DFT results

formula  experiment  theory  Hill shear modulus [GPa]  Young's modulus (Voigt–Reuss–Hill average) [GPa]
kyanite (Al2SiO5)  shear modulus = 96.6 GPa (kyanite, 298 K); Al2SiO5 (sillimanite, Pnma): Young's modulus = 235.9 GPa  GGA-PBEsol  123.2  300.6